First-principles data

| Formula | Symmetry | Method | Calculated energy band gap [eV] |
|---|---|---|---|
| SiSe | Cmcm | HSE06 with spin-orbit coupling | 0.00 |
| trigonal Mg₂Ta₂V₂O₉ | P3̄c1 | HSE06 | 2.48 |
| trigonal K₄BC₇SCl | P3m1 | HSE06 | 0.35 |
| rhombohedral SrTi₂SnO₆ | R3m | HSE06 | 2.57 |